r2SCAN gives BaTeO₂(SO₄) (P4̄2₁m) a density of 4.30 g cm⁻³, an E_compound − E_competing phases of 104 meV atom⁻¹ and an energy of cohesion of 4.58 eV per atom.
r2SCAN+rVV10 gives SnMoO₅ (P2₁/c) a density of 5.96 g cm⁻³, an E_compound − E_competing phases of 51 meV atom⁻¹ and an energy of cohesion of 5.37 eV per atom.
r2SCAN gives NbVO₅ (Pnma) a density of 3.60 g cm⁻³, an E_compound − E_competing phases of 23 meV atom⁻¹ and an energy of cohesion of 6.31 eV per atom.
r2SCAN+U predicts that CuGaO2 (P-6m2) has a density of 6.61 g cm⁻³ and a Fermi-level density of states of 0.115 per eV per atom. When CuGaO2 (R-3m) is measured, the density is 6.034 g/cm³ (X-ray).
r2SCAN gives V5Fe10Ga4Si (I4/m) a density of 7.80 g cm⁻³, an E_compound − E_competing phases of 24 meV atom⁻¹, an energy of cohesion of 4.50 eV per atom and a Fermi-level density of states of 0.39 per eV per atom.
r2SCAN+rVV10 gives Rh₂Pd₃Bi₄ (C2/m) a density of 12.12 g cm⁻³, an E_compound − E_competing phases of 90 meV atom⁻¹, an energy of cohesion of 4.07 eV per atom and a Fermi-level density of states of 0.59 per eV per atom.
r2SCAN gives AgGeAsO₆ (P312) a density of 6.19 g cm⁻³, an E_compound − E_competing phases of 107 meV atom⁻¹ and an energy of cohesion of 4.02 eV per atom.
r2SCAN+U predicts that α-rhodium sesquioxide (no spin) has a density of 7.97 g cm⁻³. Measurements on Rh2O3 (rhombohedral, R-3c) find a density of 8.2 g/cm³.
r2SCAN+U predicts that SrNiHf₂O₆ (Pmma) has a density of 7.69 g cm⁻³ and an E_compound − E_competing phases of 55 meV atom⁻¹.
r2SCAN predicts that Ta₅Re₂Os₈Al₅ (I4/m) has a density of 16.34 g cm⁻³, an E_compound − E_competing phases of 36 meV atom⁻¹, an energy of cohesion of 7.47 eV per atom and a Fermi-level density of states of 0.29 per eV per atom.
r2SCAN+rVV10 predicts that Ga₂RuOS₂ (P2₁/c) has a density of 5.15 g cm⁻³, an E_compound − E_competing phases of 252 meV atom⁻¹ and an energy of cohesion of 4.47 eV per atom.
r2SCAN+rVV10 gives Pt₉SiP₂₀ (P2₁/c) a density of 8.55 g cm⁻³ and an energy of cohesion of 5.09 eV per atom.
r2SCAN+rVV10 gives Ni₁₁IrTa₆Te₁₂ (Cm) a density of 9.56 g cm⁻³, an E_compound − E_competing phases of 23 meV atom⁻¹, an energy of cohesion of 5.11 eV per atom and a Fermi-level density of states of 0.49 per eV per atom.
r2SCAN predicts that Pd3AgGe (P-1) has a density of 10.58 g cm⁻³, an E_compound − E_competing phases of 22 meV atom⁻¹, an energy of cohesion of 4.15 eV per atom and a Fermi-level density of states of 0.26 per eV per atom.
r2SCAN+U+rVV10 gives BiTiSiO5 (Pna21) (no spin) a density of 5.54 g cm⁻³.
r2SCAN+rVV10 predicts that ScTi₃Sb₄ (R3) has a density of 6.92 g cm⁻³, an E_compound − E_competing phases of 98 meV atom⁻¹, an energy of cohesion of 4.39 eV per atom and a Fermi-level density of states of 0.55 per eV per atom.
r2SCAN gives Co3Si5 (C2/m) a density of 5.53 g cm⁻³, an E_compound − E_competing phases of 26 meV atom⁻¹, an energy of cohesion of 5.09 eV per atom and a Fermi-level density of states of 0.20 per eV per atom.
rev-vdW-DF2 predicts that BiSbCl₈ (P2₁/c) has a density of 3.44 g cm⁻³ and an E_compound − E_competing phases of 23 meV atom⁻¹.
r2SCAN gives Zr₆AlGe (Fm3̄m) a density of 6.51 g cm⁻³, an E_compound − E_competing phases of 110 meV atom⁻¹, an energy of cohesion of 5.55 eV per atom and a Fermi-level density of states of 0.66 per eV per atom.
r2SCAN+rVV10 predicts that BiHg₃TeS₃Br (P6₃mc) has a density of 7.33 g cm⁻³ and an energy of cohesion of 2.32 eV per atom.
r2SCAN gives NaSr6Ni3O12 (R32) a density of 5.35 g cm⁻³, an E_compound − E_competing phases of 7 meV atom⁻¹ and an energy of cohesion of 4.94 eV per atom.
r2SCAN+rVV10 gives PtSnO (P1̄) a density of 12.12 g cm⁻³, an E_compound − E_competing phases of 91 meV atom⁻¹, an energy of cohesion of 5.27 eV per atom and a Fermi-level density of states of 0.21 per eV per atom.
r2SCAN+rVV10 gives GeNb₂O₇ (P1̄) a density of 5.97 g cm⁻³, an E_compound − E_competing phases of 30 meV atom⁻¹ and an energy of cohesion of 6.35 eV per atom.
r2SCAN+rVV10 gives Sn₄O(PO₄)₂ (I4̄2m) a density of 4.46 g cm⁻³, an E_compound − E_competing phases of 122 meV atom⁻¹ and an energy of cohesion of 4.94 eV per atom.
r2SCAN+U+rVV10 gives MoBr₃ (molybdenum tribromide) (P6₃/mcm) a density of 4.66 g cm⁻³ and an E_compound − E_competing phases of 31 meV atom⁻¹. In the lab, it shows a density of 4.89 g/cm³ (hexagonal, 298 K).
r2SCAN+rVV10 gives ordered CdTe₀.₅Se₀.₅ (P4̄m2) a density of 5.71 g cm⁻³, an E_compound − E_competing phases of 15 meV atom⁻¹ and an energy of cohesion of 2.57 eV per atom.
r2SCAN+rVV10 predicts that CoGeMoSe6 (P1) has a density of 5.72 g cm⁻³, an E_compound − E_competing phases of 58 meV atom⁻¹, an energy of cohesion of 3.89 eV per atom and a Fermi-level density of states of 0.23 per eV per atom.
r2SCAN predicts that Ti₅Fe₃C (P4/mmm) has a density of 5.91 g cm⁻³, an E_compound − E_competing phases of 44 meV atom⁻¹, an energy of cohesion of 5.36 eV per atom and a Fermi-level density of states of 0.52 per eV per atom.
r2SCAN predicts that ZnRh2O5 (Pnma) has a density of 6.78 g cm⁻³, an E_compound − E_competing phases of 61 meV atom⁻¹, an energy of cohesion of 4.38 eV per atom and a Fermi-level density of states of 0.25 per eV per atom.
r2SCAN predicts that SrAu₄S₃ (P1̄) has a density of 8.41 g cm⁻³, an E_compound − E_competing phases of 13 meV atom⁻¹ and an energy of cohesion of 3.73 eV per atom.
r2SCAN+rVV10 gives CsIn₃Te₄ (P4/mcc) a density of 5.83 g cm⁻³ and an energy of cohesion of 2.98 eV per atom.
r2SCAN predicts that post-aragonite calcium carbonate (Pmmn) has a density of 3.16 g cm⁻³, an E_compound − E_competing phases of 139 meV atom⁻¹ and an energy of cohesion of 5.94 eV per atom. In experiments on CaCO3 (R-3c), the cohesive energy is 2849.3 kJ/mol (298 K, enthalpy of atomisation at 298.15 K). In experiments on CaCO3 (hexagonal), the density is 2.71 g/cm³ (single crystal).